molybdenum-containing Σ = 7 (321)[1̄11] symmetrical tilt boundary in face-centred cubic Rh, 1.23 solute atoms per nm² by DFT (r2SCAN) (remark: this method missed its lab check; the solute's site lies off the boundary plane) -> strongest-binding-site segregation energy, relative to the most stable site in bulk Rh (negative if bound) -0.02 eV
antipolar o-HfO₂ (001) film (Pbca, freestanding, 6 cation layers thick), indexed on a 10.0 × 5.2 × 5.0 Å cell, bare, doped with 2 N for O and 1 O vacancy per 52 Å² cell, dopants in the second cation layer by r2SCAN+rVV10 (remark: not checked against measurements; includes a move of the O vacancy to the surface; the k-mesh can miss a band edge) -> ionisation energy at the face closer to the dopants 6.96 eV, ionization energy at the surface far from the dopants 7.09 eV, E_vac − E_CBM at the surface near the dopants 3.17 eV, electron affinity (E_vac − EC), far face 3.29 eV, calculated bandgap (counting any surface states) 3.79 eV